Calculated properties

1. La2MnIr3P4 (space group P-4m2), Mo substituting for Mn, 1 in 4: r2SCAN+rVV10 density of states within about 0.4 eV of the Fermi level 0.406 states/eV per atom, spin polarisation near the Fermi level 2.60 %, net spin moment of the cell 11.28 μB, largest spin moment on one atom 3.767 μB
2. Mg₄LaGa₃ (space group P4/mmm), neutral Ga vacancy (9-fold site), supercell of 32 atoms: vdW-DF-C09 density of states within about 0.4 eV of the Fermi level 0.404 states/eV per atom
3. IrRh₂NiAl₄ (space group R3̄m), neutral Ni antisite on the Ir site, supercell of 32 atoms: PBEsol density of states within about 0.4 eV of the Fermi level 0.490 states/eV per atom
4. Ba₄Zn₄N (space group I4/mmm), Rb substituting for Ba, 1 out of 16: r2SCAN+SOC density of states within about 0.4 eV of the Fermi level 0.686 states/eV per atom